crystal  case  theory  Ge–N distance to the 3 nearest N neighbors [Å]  spring constant along the Ge–N axis for each of the 3 nearest N atoms [eV/Å²]  Ge–N distance (4th nearest N atom) [Å]  bond-stretching force constant k between Ge and its 4th closest N atom [eV/Å²]
w-aluminum nitride  Ge substituting for Al, charge state -1  PBEsol  2.03  6.7  2.68  0.7